DFT results

DFT (PBEsol) run on Ga2AlAs2P (Imm2, no. 44) finished: hole conductivity effective mass (directional harmonic mean) = 0.190 mₑ, arithmetic mean of the Voigt and Reuss shear moduli = 44.42 GPa, polycrystalline Young's modulus (Hill) = 111.3 GPa, Poisson's ratio (Voigt–Reuss–Hill average) = 0.254, Vickers hardness predicted by an empirical model = 6.707 GPa